According to r²SCAN+rVV10, a Hf atom (in C9H24HfN3; bonded to 3 N, and to 2 O of the surface) of the adsorbed product of the step O-H* + Hf(NEtMe)4 → O-Hf(NEtMe)3* + HNEtMe on hydroxyl-covered hexagonal La2O3(0001) bearing 10.0 OH groups per square nanometer (coverage 0.83 per nm²) (remark: one of several forms of this termination; the surface is metastable, as it has a lower form; the product may have lower forms) has a d_min(Hf–N) of 2.09 Å, a maximum Hf–N bond length of 2.15 Å, a shortest adsorbate–surface Hf–O distance of 1.94 Å, a longest Hf–O(surf) bond length of 2.19 Å and a vertical offset Δz from the highest non-H atom of the pre-adsorption surface of 1.5 Å. According to r²SCAN+rVV10, a Hf atom (in C4H12HfN2; bonded to 2 N, and to 4 O of the surface) of the adsorbed product of the step Hf(NMe2)3* → Hf(NMe2)2* + NMe2* (earlier: Hf(NMe2)4 dissociates at its bond to NMe2) on bare (101) surface of anatase TiO2 (coverage 0.86 per nm²) (remark: the product may have lower forms) has a d_min(Hf–N) of 2.04 Å, a maximum Hf–N bond length of 2.24 Å, a shortest adsorbate–surface Hf–O distance of 2.07 Å, a longest Hf–O(surf) bond length of 2.20 Å and a vertical offset Δz from the highest non-H atom of the pre-adsorption surface of 1.1 Å. According to r²SCAN+rVV10, a Hf atom (bonded to 3 N and C, and to 2 O of the surface) of intact adsorbed HfCp(NMe2)3 on bare β-Ga2O3(010) (coverage 0.73 per nm²) (remark: the surface is metastable, as it has a lower form; partly dissociated, with a bond stretched by over 18%; a bond of the surface opens) has a d_min(Hf–N) of 2.20 Å, a maximum Hf–N bond length of 2.51 Å, an interatomic distance between bonded Hf and C atoms of 2.41 Å, a shortest adsorbate–surface Hf–O distance of 2.02 Å, a longest Hf–O(surf) bond length of 2.09 Å and a vertical offset Δz from the highest non-H atom of the pre-adsorption surface of 1.6 Å.